Simulation summary

Formula; Symmetry; System; Functional; DOS near EF (about ±0.2 eV) [states/eV per atom]
ordered W0.5Mo0.5Si2; C2/m, monoclinic; (100) facet, thickness t = 11.7 Å; GGA-PBEsol; 0.411
HfWTe8; P422, tetragonal; (100) facet, thickness t = 13.0 Å; PW91; 0.584